Task: estimate the RPBE at r2SCAN's lattice result for the (F_O–Si_Y) defect complex in cubic yttria (defect charge +2, C1 point symmetry).
Answer: mean distance from Si to 4 O neighbours (for the defect's Si) 1.699 Å and mean distance from F to 3 Y neighbours (for the defect's F) 2.281 Å